crystal & space group & functional & calculated band gap with spin-orbit coupling [eV] \\
\hline
IrRuFeSi & F-43m, #216 & r2SCAN & 0.00 \\
Sc3Te3Se & I4_132, #214 & HSE06 & 0.00 \\